DFT (r2SCAN) predicts that barium zirconate (BaZrO3) (Pm-3m, #221) (cubic perovskite phase, loaded in tension along [100] under uniaxial-stress conditions) (remark: past the first instability in r2SCAN) has a volumetric strain at a tensile strain of 5% of 3.0 %, a volumetric strain at a tensile strain of 7.5% of 4.5 %, a volumetric strain at a tensile strain of 10% of 6.1 %, a volumetric strain at a tensile strain of 12.5% of 7.8 %, a volumetric strain at a tensile strain of 15% of 9.5 % and a volumetric strain at a tensile strain of 17.5% of 11.2 %.
r2SCAN+rVV10 gives hafnium disulfide (HfS2) (P-3m1, #164) (1T polytype, shearing of (0001) planes in the [1-100] direction, other stresses allowed to relax) (remark: the indices depend on the axes' setting, which may be turned 180° about c from the usual one) a volumetric strain at a shear strain of 10.5% of 1.4 % and a volumetric strain at a shear strain of 14% of 2.0 %.
DFT (r2SCAN) predicts that an ordered alloy with Te on 1 of 16 Si sites in Si (Fd-3m) (neutral Si15Te cell of symmetry R3m, in tension along [111], other stresses relaxed) (remark: the cell distorts with no load, and only one orientation of that was followed; a metastable form, as the cell has a lower one with no load) has a volumetric strain at a tensile strain of 15% of 10.6 %, a volumetric strain at a tensile strain of 16.2% of 11.8 %, a volumetric strain at a tensile strain of 16.9% of 12.5 %, a volumetric strain at a tensile strain of 17.2% of 12.8 % and a volumetric strain at a tensile strain of 17.5% of 13.2 %.
DFT (r2SCAN) predicts that platinum dialuminide (PtAl2) (Fm-3m, #225) (fluorite lattice, [100] tensile loading under constant 8 GPa hydrostatic confinement, all other strains free to relax, stress and strain as increments from the hydrostatic preload) has a volumetric strain at a tensile strain of 1% of 0.2 %, a volumetric strain at a tensile strain of 2.5% of 0.5 %, a volumetric strain at a tensile strain of 5% of 0.9 % and a volumetric strain at a tensile strain of 7.5% of 1.3 %.
DFT (r2SCAN) gives boron arsenide (BAs) (F-43m, #216) (isotropic in-plane tensile strain, (110) orientation, out-of-plane lattice spacing optimized) a volume strain εV at 12% in-plane biaxial strain of 23.7 %, a volume strain εV at 14% in-plane biaxial strain of 28.0 %, a volume strain εV at 16% in-plane biaxial strain of 32.5 %, a volume strain εV at 18% in-plane biaxial strain of 37.0 % and a volume strain εV at 20% in-plane biaxial strain of 41.5 %.
DFT (r2SCAN) gives iridium oxide (IrO2) (P42/mnm, #136) (rutile-type, tension parallel to [001] (other stress components fully relaxed)) (remark: run without spin, though a magnetic state lies lower at the highest stress) a volumetric strain at a tensile strain of 1% of 0.3 %, a volumetric strain at a tensile strain of 2.5% of 0.9 %, a volumetric strain at a tensile strain of 5% of 2.0 %, a volumetric strain at a tensile strain of 7.5% of 3.3 %, a volumetric strain at a tensile strain of 10% of 4.8 % and a volumetric strain at a tensile strain of 12.5% of 6.3 %.
DFT (r2SCAN) predicts that IrSi (Pnma) (MnP-type structure, axes b < a < c, in shear on (001) along [010], other stresses relaxed) has a volumetric strain at a shear strain of 14% of -0.1 % and a volumetric strain at a shear strain of 17.5% of -0.4 %.
DFT (r2SCAN) predicts that InAs (F-43m) (in shear on (111) along [11-2], other stresses relaxed) has a volumetric strain at a shear strain of 1.4% of 0.0 %, a volumetric strain at a shear strain of 3.5% of 0.0 %, a volumetric strain at a shear strain of 7% of -0.1 %, a volumetric strain at a shear strain of 10.5% of -0.3 %, a volumetric strain at a shear strain of 14% of -0.6 % and a volumetric strain at a shear strain of 17.5% of -0.9 %.
DFT (r2SCAN) gives ordered S-for-Ge substitution (1 per 16 Ge sites) in germanium (Ge) (Fd-3m, #227) (electrically neutral F-43m cell of Ge15S, shear loading along [11-2] on (111), fully relaxed apart from the imposed shear) a volumetric strain at a shear strain of 1.4% of 0.0 %, a volumetric strain at a shear strain of 3.5% of 0.1 %, a volumetric strain at a shear strain of 7% of -0.2 %, a volumetric strain at a shear strain of 10.5% of -0.5 %, a volumetric strain at a shear strain of 14% of -0.8 % and a volumetric strain at a shear strain of 17.5% of -1.2 %.
DFT (r2SCAN) gives ordered Y-for-Cu substitution (1 per 16 Cu sites) in copper (Cu) (Fm-3m, #225) (Cu15Y, no net charge, symmetry Im-3m, stretched along [110], other stresses zero) a volumetric strain at a tensile strain of 6.2% of 1.0 %, a volumetric strain at a tensile strain of 6.9% of 1.0 % and a volumetric strain at a tensile strain of 7.5% of 1.0 %.
DFT (r2SCAN) gives ordered As-for-P substitution (1 per 8 P sites) in indium phosphide (InP) (F-43m, #216) (electrically neutral F-43m cell of In8P7As, tensile test along [111], fully relaxed apart from the imposed strain) a volumetric strain at a tensile strain of 15% of 10.5 %, a volumetric strain at a tensile strain of 16.4% of 11.8 %, a volumetric strain at a tensile strain of 17.5% of 12.9 %, a volumetric strain at a tensile strain of 18.8% of 14.3 % and a volumetric strain at a tensile strain of 20% of 15.8 %.
DFT (r2SCAN) gives NbN (Fm-3m) (under a constant hydrostatic pressure of 4 GPa, in shear on (110) along [1-10], other stresses relaxed, stress and strain counted from the hydrostatic state) (remark: in r2SCAN the structure is unstable, or nearly so, even before it's strained) a volumetric strain at a shear strain of 21% of 5.8 %.
r2SCAN+rVV10 gives antimony telluride (Sb2Te3) (R-3m, #166) (tetradymite structure, [2-1-10] tension, transverse and shear stresses relaxed) (remark: past the first instability in r2SCAN+rVV10) a volumetric strain at a tensile strain of 7.5% of 1.8 %, a volumetric strain at a tensile strain of 10% of 2.1 %, a volumetric strain at a tensile strain of 12.5% of 1.5 %, a volumetric strain at a tensile strain of 13.8% of 0.8 %, a volumetric strain at a tensile strain of 15% of 0.2 % and a volumetric strain at a tensile strain of 17.5% of -0.5 %.
DFT (r2SCAN) predicts that TaC (Fm-3m) (in tension along [111], other stresses relaxed) has a volumetric strain at a tensile strain of 1% of 0.5 %, a volumetric strain at a tensile strain of 2.5% of 1.2 %, a volumetric strain at a tensile strain of 5% of 2.5 %, a volumetric strain at a tensile strain of 7.5% of 3.8 % and a volumetric strain at a tensile strain of 10% of 5.1 %.
DFT (r2SCAN) predicts that ordered Sc-for-Ti substitution (1 per 8 Ti sites) in titanium nitride (TiN) (Fm-3m, #225) (neutral Ti7ScN8 cell of symmetry Fm-3m, in tension along [100], other stresses relaxed) has a volumetric strain at a tensile strain of 15% of 10.2 %, a volumetric strain at a tensile strain of 17.5% of 11.9 % and a volumetric strain at a tensile strain of 20% of 13.7 %.
DFT (r2SCAN) gives aluminum arsenide (AlAs) (F-43m, #216) ((001)[100] shear loading, all other σij = 0) a volumetric strain at a shear strain of 21% of 0.0 %, a volumetric strain at a shear strain of 24.5% of -0.3 %, a volumetric strain at a shear strain of 28% of -0.8 %, a volumetric strain at a shear strain of 31.5% of -1.5 %, a volumetric strain at a shear strain of 35% of -2.4 % and a volumetric strain at a shear strain of 38.5% of -12.8 %.
DFT (r2SCAN) predicts that osmium (Os) (P63/mmc, #194) (under uniaxial tension along [10-10], all other stress components relaxed) has a volumetric strain at a tensile strain of 1% of 0.6 %, a volumetric strain at a tensile strain of 2.5% of 1.4 %, a volumetric strain at a tensile strain of 5% of 2.9 %, a volumetric strain at a tensile strain of 7.5% of 4.4 %, a volumetric strain at a tensile strain of 10% of 5.9 % and a volumetric strain at a tensile strain of 12.5% of 7.3 %.
DFT (r2SCAN) gives zirconium nitride (ZrN) (Fm-3m, #225) (constant hydrostatic P = 4 GPa, tension ∥ [100], other σij relaxed, σ and ε referenced to the state under P alone) a volumetric strain at a tensile strain of 1% of 0.6 %, a volumetric strain at a tensile strain of 2.5% of 1.6 %, a volumetric strain at a tensile strain of 5% of 3.4 % and a volumetric strain at a tensile strain of 7.5% of 5.1 %.
DFT (r2SCAN) gives titanium disilicide (TiSi2) (P6222, #180) (C40 phase, under uniaxial tensile stress along [2-1-10]) a volumetric strain at a tensile strain of 1% of 0.8 %, a volumetric strain at a tensile strain of 2.5% of 2.0 %, a volumetric strain at a tensile strain of 5% of 4.0 %, a volumetric strain at a tensile strain of 7.5% of 6.1 %, a volumetric strain at a tensile strain of 10% of 8.1 % and a volumetric strain at a tensile strain of 12.5% of 10.1 %.
DFT (r2SCAN) gives cobalt disilicide (CoSi2) (Fm-3m, #225) (fluorite phase, (111)[11-2] shear deformation with the remaining strain components free to relax) (remark: past the first instability in r2SCAN) a volumetric strain at a shear strain of 21% of 1.8 %, a volumetric strain at a shear strain of 24.5% of 2.4 %, a volumetric strain at a shear strain of 28% of 3.1 %, a volumetric strain at a shear strain of 31.5% of 4.2 %, a volumetric strain at a shear strain of 33.2% of 4.9 % and a volumetric strain at a shear strain of 35% of 5.7 %.
DFT (r2SCAN) predicts that dititanium nitride (Ti2N) (P42/mnm, #136) (anti-rutile-type structure, in tension along [001], other stresses relaxed) has a volumetric strain at a tensile strain of 15% of 8.2 %, a volumetric strain at a tensile strain of 17.5% of 9.5 %, a volumetric strain at a tensile strain of 20% of 10.8 %, a volumetric strain at a tensile strain of 22.5% of 12.0 %, a volumetric strain at a tensile strain of 25% of 13.3 % and a volumetric strain at a tensile strain of 27.5% of 14.3 %.
DFT (r2SCAN) gives tantalum nitride (TaN) (P-62m, #189) (ε phase, uniaxial tension along [10-10], other stresses relaxed) a volumetric strain at a tensile strain of 1% of 0.5 %, a volumetric strain at a tensile strain of 2.5% of 1.3 %, a volumetric strain at a tensile strain of 5% of 2.5 %, a volumetric strain at a tensile strain of 7.5% of 3.7 %, a volumetric strain at a tensile strain of 10% of 4.9 % and a volumetric strain at a tensile strain of 12.5% of 5.9 %.
DFT (r2SCAN) predicts that BP (F-43m) (in shear on (111) along [-1-12], other stresses relaxed) has a volumetric strain at a shear strain of 21% of 0.8 %, a volumetric strain at a shear strain of 24.5% of 1.0 %, a volumetric strain at a shear strain of 26.2% of 1.2 %, a volumetric strain at a shear strain of 28% of 1.4 % and a volumetric strain at a shear strain of 31.5% of 3.0 %.
DFT (r2SCAN) gives tantalum trialuminide (TaAl3) (I4/mmm, #139) (D022 lattice held at a constant hydrostatic pressure of 4 GPa and strained in tension along [001], other stresses relaxed, stress and strain counted from the state at pressure) (remark: past the first instability in r2SCAN) a volumetric strain at a tensile strain of 17.5% of 13.6 %, a volumetric strain at a tensile strain of 20% of 15.7 %, a volumetric strain at a tensile strain of 22.5% of 17.7 %, a volumetric strain at a tensile strain of 25% of 19.8 %, a volumetric strain at a tensile strain of 27.5% of 22.0 % and a volumetric strain at a tensile strain of 30% of 24.1 %.
DFT (r2SCAN) predicts that CdSe (P63mc) (wurtzite structure, in shear on (0001) along [1-100], other stresses relaxed) has a volumetric strain at a shear strain of 1.4% of 0.0 %, a volumetric strain at a shear strain of 3.5% of -0.1 %, a volumetric strain at a shear strain of 7% of -0.2 %, a volumetric strain at a shear strain of 10.5% of -0.5 %, a volumetric strain at a shear strain of 14% of -0.9 % and a volumetric strain at a shear strain of 17.5% of -1.5 %.
DFT (r2SCAN) predicts that the titanium aluminum nitride Ti2AlN (P63/mmc, #194) (MAX phase, [-12-10] shear in the (10-10) plane with the other five stress components relaxed) has a volumetric strain at a shear strain of 21% of 1.2 %, a volumetric strain at a shear strain of 24.5% of 1.2 %, a volumetric strain at a shear strain of 26.2% of 1.2 % and a volumetric strain at a shear strain of 28% of 0.9 %.
DFT (r2SCAN) predicts that W5Si3 (I4/mcm) (W5Si3-type structure, in tension along [100], other stresses relaxed) has a volumetric strain at a tensile strain of 15% of 6.3 %, a volumetric strain at a tensile strain of 17.5% of 7.4 %, a volumetric strain at a tensile strain of 20% of 8.6 %, a volumetric strain at a tensile strain of 22.5% of 9.7 % and a volumetric strain at a tensile strain of 25% of 11.1 %.
DFT (r2SCAN) predicts that vanadium trialuminide (VAl3) (I4/mmm, #139) (D0₂₂-type, [010] shear on (001), only the resolved shear stress nonzero) has a volumetric strain at a shear strain of 1.4% of 0.0 %, a volumetric strain at a shear strain of 3.5% of 0.1 %, a volumetric strain at a shear strain of 7% of 0.5 %, a volumetric strain at a shear strain of 10.5% of 1.1 %, a volumetric strain at a shear strain of 14% of 1.8 % and a volumetric strain at a shear strain of 17.5% of 2.8 %.
DFT (r2SCAN) predicts that ordered Y-for-Al substitution (1 per 4 Al sites) in aluminum nitride (AlN) (P63mc, #186) (B4 parent lattice, cell formula Al3YN4, cell symmetry P3m1, total charge 0, complete (0001) planes of Y, [0001] tensile test under uniaxial stress conditions) (remark: the cell distorts with no load, and only one orientation of that was followed; a plane has slipped, so the cell is no longer wurtzite) has a volumetric strain at a tensile strain of 13.8% of 11.1 %, a volumetric strain at a tensile strain of 15% of 12.3 %, a volumetric strain at a tensile strain of 16.2% of 13.8 % and a volumetric strain at a tensile strain of 17.5% of 15.5 %.
DFT (r2SCAN) gives InSb (F-43m) (in shear on (111) along [1-10], other stresses relaxed) a volumetric strain at a shear strain of 1.4% of 0.0 %, a volumetric strain at a shear strain of 3.5% of 0.0 %, a volumetric strain at a shear strain of 7% of -0.1 %, a volumetric strain at a shear strain of 10.5% of -0.2 %, a volumetric strain at a shear strain of 14% of -0.5 % and a volumetric strain at a shear strain of 17.5% of -0.8 %.
DFT (r2SCAN) predicts that CoAl (Pm-3m) (in biaxial tension in (100), equal strains in the plane, free along its normal) (remark: run without spin, though a magnetic state lies lower at the highest stress; past the first instability in r2SCAN) has a volume strain εV at 6% in-plane biaxial strain of 8.6 %, a volume strain εV at 8% in-plane biaxial strain of 11.8 %, a volume strain εV at 10% in-plane biaxial strain of 15.1 %, a volume strain εV at 12% in-plane biaxial strain of 18.5 %, a volume strain εV at 14% in-plane biaxial strain of 21.8 % and a volume strain εV at 16% in-plane biaxial strain of 25.4 %.
DFT (r2SCAN) gives gallium antimonide (GaSb) (F-43m, #216) (relaxed [111] tensile loading at a fixed hydrostatic pressure of −2 GPa, stress and strain measured from equilibrium at that pressure) a volumetric strain at a tensile strain of 1% of 0.7 %, a volumetric strain at a tensile strain of 2.5% of 1.9 %, a volumetric strain at a tensile strain of 5% of 3.8 %, a volumetric strain at a tensile strain of 7.5% of 5.9 %, a volumetric strain at a tensile strain of 10% of 8.1 % and a volumetric strain at a tensile strain of 12.5% of 10.5 %.